DFT results

triclinic Cd₄Hg₃S₆Se [P1, No. 1], phosphorus-on-sulfur substitution (site 6 of 6), 1/12 substitution / PET-OMat-S (machine-learned potential) / substitution energy 1.4 eV
A15 Ti₃Pd, gold-on-palladium substitution, 1/8 substitution / r²SCAN / substitution energy -0.2 eV
MoNi9Al2 [P4/mmm], Fe substituting for Ni (site 3 of 4), 1 in 36 / GGA-PBEsol / substitution energy 0.8 eV
monoclinic AgTl₃Te₂ [P2₁/c, No. 14], mercury-on-thallium substitution (12-fold site), 1/12 substitution / LDA (remark: doubtful: it includes the strain energy of another functional's geometry) / substitution energy 0.8 eV
trigonal Hf₂TaS₄Se₂ [P3̄m1, No. 164], phosphorus-on-sulfur substitution (site 2 of 2), 1/16 substitution / r2SCAN+D3(BJ) (remark: doubtful) / substitution energy 2.6 eV
trigonal YPdZn [P31m, No. 157], indium-on-zinc substitution, 1/9 substitution / GGA-PBEsol / substitution energy -0.3 eV
tetragonal Ni₂B [I4/mcm, No. 140], gallium-on-boron substitution, 1/8 substitution / r2SCAN-L (remark: doubtful: it includes the strain energy of another functional's geometry) / substitution energy 1.3 eV
tetragonal Hf₂PdGe₂ [P4/mbm, No. 127], indium-on-germanium substitution, 1/12 substitution / GGA-PBEsol / substitution energy 1.6 eV
hexagonal ZnTe [P6₄22, No. 181], nickel-on-zinc substitution, 1/12 substitution / GGA-PBEsol (remark: doubtful) / substitution energy 1.2 eV
monoclinic Ti₅In₆ [C2/m, No. 12], vanadium-on-titanium substitution (site 2 of 3), 1/15 substitution / GGA-PBEsol / substitution energy 0.8 eV
rhombohedral Ti₂VMo₂ [R3̄m, No. 166], tantalum-on-titanium substitution, 1/14 substitution / optPBE-vdW (remark: doubtful: it includes the strain energy of another functional's geometry) / substitution energy 0.1 eV
Hf2VTe6 [P-1], In substituting for V, 1 in 4 / r2SCAN+rVV10 (remark: doubtful: it includes the strain energy of another functional's geometry) / substitution energy -1.5 eV
B2 CoAl [Pm-3m], Li substituting for Co, 1 in 16 / MACE-MPA-0 (machine-learned potential) / substitution energy 1.1 eV
hexagonal LaPdSi [P6₃/mmc, No. 194], arsenic-on-silicon substitution, 1/8 substitution / optPBE-vdW / substitution energy -1.1 eV
hexagonal MnCuGa [P6₃/mmc, No. 194], silver-on-copper substitution, 1/12 substitution / BEEF-vdW (remark: doubtful: it includes the strain energy of another functional's geometry) / substitution energy 0.8 eV
monoclinic ZrTi₂TaN₄ [P2/m, No. 10], lead-on-zirconium substitution, 1/4 substitution / HSE (remark: doubtful: it includes the strain energy of another functional's geometry) / substitution energy 8.4 eV